First-principles data

| crystal | symmetry | system | method | Eu IS vs. EuF3 [mm/s] |
|---|---|---|---|---|
| EuSnF7 | #14 | 151Eu Mössbauer spectroscopy | r²SCAN | 1.8 |